First-principles data

With ωB97X-D3(BJ), we obtain for the transition state for gas-phase oxidative addition of CH3CH2I to Ru(CO)4 to give Ru(C2H5)I(CO)4 (singlet PES) a bond-breaking C···I distance of 2.54 Å, a Mayer bond order of the breaking C–I bond of 0.60, a r(Ru–C) for the bond being formed of 2.79 Å, a Mayer bond order (MBO) of the Ru–C bond being formed of 0.28, a r(Ru–I) for the bond being formed of 2.75 Å and a Mayer bond order (MBO) of the Ru–I bond being formed of 0.64.
With r²SCAN ΔSCF on r²SCAN+rVV10 geometries, we obtain for a Zn atom (in C2H5Zn; bonded to C, and to 3 Ru of the surface) of the adsorbed product of the step ZnEt2 → ZnEt* + Et* on Ru(0001) slab with an ordered (2×2) overlayer of O adatoms in threefold hcp positions (¼ monolayer) (adsorption density 0.99 nm⁻²) (remark: its lab check passed, but had no case like this; its calibration, in a metal, may not carry over; the product may have lower forms) a Zn 2p3/2 core-level binding energy (CLBE, Fermi-level reference, aligned to one measured peak) of 1021.08 eV.
With r2SCAN, we obtain for a manganese-vacancy complex in fcc Ir (in the most stable geometry along its diffusion pathway) a site-projected magnetic moment at the solute, μ_solute of 3.5 μB and a difference in total spin moment between the defective and perfect supercells, M(defect) − M(perfect) of 2.5 μB.
Calculations on the reaction 2 N(surface) + 3/2 O2(g) → 3 O(surface) + N2(g) on (10-10)-oriented β-Si3N4 whose initially bare surface has lost 2 N and gained 3 O at each of 0.8 sites per nm² (A = 1.32 nm² per surface cell) with RPBE//r²SCAN+rVV10 (remark: not checked against measurements; a rebuilt layer, which a real surface needn't reach) yield an avg. reaction energy, zero to current coverage of -11.99 eV.
Calculations on the hafnium vacancy in HfSiO4 [I4_1/amd] (μ_tot(q = -2) = 0 μB, μ_tot(q = -3) = 1 μB) with DD-r²SCAN (remark: a lower electronic state was found; one charge is never the lowest (negative U); one vibration describes it poorly; such values missed their lab check) yield a Huang-Rhys parameter for charge state -2, from the relaxed geometry of charge state -3 of 31, an effective vibrational quantum ħΩ at charge -2 along the generalized coordinate Q between charge states -2 and -3 of 97 meV, a Huang-Rhys parameter for charge state -3, from the relaxed geometry of charge state -2 of 150 and an effective vibrational quantum ħΩ at charge -3 along the generalized coordinate Q between charge states -2 and -3 of 34 meV.
With r²SCAN+rVV10, we obtain for SiH3(NiPr2) adsorbed on θ-TaN(0001), with a full layer of NH in the places of the next N (coverage 1.12 per nm², intact) (remark: an idealized termination) a min. nonbonded d(H···H), adsorbate-surface of 2.08 Å and a largest-magnitude change in Si-H bond length on adsorption (signed) of -0.011 Å.
Calculations on a (001)-oriented rock-salt MgO/CaO superlattice (cation planes per layer: 2 and 2 alternating, stress: 0, space group: P4/nmm, axes: pseudocubic, a ≤ b) with PBEsol on r²SCAN+rVV10 geometries (remark: not checked against measurements) yield a mean Z*aa(O) of -2.23 e, a mean O BEC along b of -2.23 e and a Born effective charge along c averaged over all O ions of -2.15 e.
Calculations on the band of the rock of BH2 bonded to two Si (one mode per cell) at the reacting site after the step BH3(g) + H* → BH2* + H2(g) (at a surface Si atom) on Si(001)-(2×1) surface covered with adsorbed hydrogen (A_cell = 2.4 nm²) with r²SCAN+rVV10 (remark: not checked against measurements; this method's intensities are noisy on Si and Ge, and weak ones by twofold or more; the product may have lower forms) yield an infrared intensity per cell for polarization perpendicular to the surface of 0.0 km/mol.
With transition-state theory on r²SCAN+rVV10, we obtain for the reaction Si-H* + SiMe3(NMe2) → Si-SiMe3* + HNMe2 (SiMe3(NMe2) = (dimethylamino)trimethylsilane) on H/4H-SiC(0001) (one H on every first-layer Si) (0.98 nm² supercell, gas pressure 10 Pa) (remark: this method missed its lab check on sticking probabilities; on the hexagonally stacked one of this polytype's two terraces) an Arrhenius activation energy Ea with the adsorbed state as initial state, T = 250 °C of 2.89 eV, a log10 of the pre-exponential factor for the reaction from the adsorbed state in s⁻¹ at 250 °C of 9.9, a log10[k(250 °C)/s⁻¹] for the adsorbed precursor state reacting of -18.0, a log10 of the back-reaction rate constant in s⁻¹ at 250 °C of -7.0 and a log10 γ (γ = reaction probability per collision) at 250 °C of -31.6.
Calculations on vanadium (V, which isn't a vacancy) on Si's site in Si2ON2 [Cmc21] with DD-RSH-CAM yield a r_min(V–O), charge state q = +1 of 1.70 Å, a magnitude of the V displacement from its lattice site for defect charge +1 of 0.03 Å, a r_min(V–O), charge state q = 0 of 1.74 Å, a magnitude of the V displacement from its lattice site for defect charge 0 of 0.09 Å, a r_min(V–O), charge state q = -1 of 1.80 Å and a magnitude of the V displacement from its lattice site for defect charge -1 of 0.17 Å.
With HSE06 on r²SCAN+rVV10 geometries, we obtain for wurtzite ZnO ((0001) film at -1% biaxial strain, uniform polarization reversal through the layered hexagonal structure) a calculated band gap (at the transition state) of 2.86 eV.
Calculations on an In atom (bonded to 5 O; to 6 O without the defect; 2.52 Å from the defect) at an O vacancy (charge +2; the missing O was bonded to 2 In and 1 Ga; nearest metals Ga at 2.5 Å, In at 2.5 Å, In at 2.6 Å, Ga at 2.7 Å and In at 3.4 Å) in amorphous oxide of In and Ga in the atomic ratio 1:1 with HSE06 on r²SCAN geometries (remark: such values missed their lab check, which had only other elements; a learned potential made the glass) yield a nuclear quadrupole interaction constant C_Q(¹¹⁵In) of 249 MHz.